With PBE0, we obtain for neutral antisite cadmium on the zinc sublattice (CdZn) (site 1 of 5) in Cd3Se8Zn5 (space group Pmm2, orthorhombic) (32 atoms per supercell) a computed maximum gap around the Fermi energy of 2.540 eV and a computed ε(lowest unoccupied) − ε(highest occupied) of 2.540 eV.

With HSE06 hybrid DFT, we obtain for substitutional phosphorus on the oxygen site (PO) in tetragonal spinel Cu2GeO4 (substitution level 1/16) (remark: doubtful) a computed maximum gap around the Fermi energy of 1.089 eV and a maximum site-projected spin moment of 0.754 Bohr magnetons.